Crystal & Symmetry & Case & Theory & Remark & Result \\
\hline
HfO2 & - & Ti migration by the interstitial mechanism, polar orthorhombic, charge +4 & RPA+ on HSE06's orbitals & this method missed its lab check & migration energy barrier in the [0 0 1] direction 2.61 eV \\
SiC & F-43m & Sb migration by the vacancy mechanism, 3C, on Si's site, paired with a vacancy of Si, charge 0, unpaired electrons: 1 & r2SCAN & - & E_m (3D) 4.64 eV; highest TS energy among impurity hops 3.88 eV \\